Q: What does ωB97M-V//ωB97X-D3(BJ) give for the gas-phase dissociative electron attachment e⁻ + NbF4 → NbF3⁻ + F (remark: not checked against measurements; a ground state's spin is unsure)?
A: The thermodynamic threshold (T = 0 K) is 4.63 eV.

Task: estimate the ωB97M-V//ωB97X-D3(BJ) result for the gas-phase negative-ion formation process MgI + e⁻ → I⁻ + Mg (remark: not checked against measurements).
Answer: thermodynamic threshold (T = 0 K) -1.25 eV

Q: What does B2GP-PLYP-D3(BJ)//ωB97X-D3(BJ) give for Cl⁺ fragment ion production via e⁻ + AlCl(NCO) → Al(NCO) + Cl⁺ + 2e⁻ in the gas phase (remark: not checked against measurements)?
A: The thermodynamic threshold (T = 0 K) is 15.95 eV.

Q: What does PBE0-D3(BJ)//ωB97X-D3(BJ) give for ion-pair production in the gas phase (e + HSO$_2$ → S(O)H⁺ + O⁻ + e) (remark: not checked against measurements)?
A: The thermodynamic threshold (T = 0 K) is 12.66 eV.

Task: estimate the CCSD(T)//ωB97X-D3(BJ) result for electron-impact cracking of SnH$_2$(CF$_3$) gas to SnH(CF$_3$)⁺ + H + 2e⁻ (remark: not checked against measurements).
Answer: thermodynamic threshold (T = 0 K) 10.97 eV

Task: estimate the ωB97M-V//ωB97X-D3(BJ) result for the gas-phase dissociative electron attachment e⁻ + TaI3 → TaI2⁻ + I (remark: not checked against measurements; includes a large, rough spin-orbit shift; a ground state's spin is unsure).
Answer: thermodynamic threshold (T = 0 K) 1.26 eV

Q: What does PBE0-D3(BJ)//ωB97X-D3(BJ) give for the gas-phase dissociative electron attachment e⁻ + B(CH2SiMe3)Cl2 → B(CH2SiMe3)Cl + Cl⁻ (remark: not checked against measurements)?
A: The thermodynamic threshold (T = 0 K) is 1.63 eV.

Q: What does ωB97M-V//ωB97X-D3(BJ) give for the gas-phase dissociative electron attachment e⁻ + In(SiCl3)Cl2 → In(SiCl3)Cl⁻ + Cl (remark: not checked against measurements)?
A: The thermodynamic threshold (T = 0 K) is 0.58 eV.

Task: estimate the CCSD(T)//ωB97X-D3(BJ) result for the gas-phase negative-ion formation process ReF + e⁻ → F⁻ + Re (remark: not checked against measurements; includes a large, rough spin-orbit shift; a ground state's spin is unsure).
Answer: thermodynamic threshold (T = 0 K) 0.96 eV

Task: estimate the CCSD(T)//ωB97X-D3(BJ) result for the gas-phase dissociative electron attachment e⁻ + Sn(OMe)3 → Sn(OMe)2⁻ + OCH3 (remark: not checked against measurements).
Answer: thermodynamic threshold (T = 0 K) 0.56 eV

Task: estimate the ωB97M-V//ωB97X-D3(BJ) result for electron-impact cracking of GaH$_2$(NH$_3$) gas to GaH(NH$_3$)⁺ + H + 2e⁻ (remark: not checked against measurements).
Answer: thermodynamic threshold (T = 0 K) 8.93 eV

Task: estimate the ωB97M-V//ωB97X-D3(BJ) result for Cl⁺ fragment ion production via e⁻ + WF$_4$Cl$_2$ → WF$_4$Cl + Cl⁺ + 2e⁻ in the gas phase (remark: not checked against measurements).
Answer: thermodynamic threshold (T = 0 K) 15.74 eV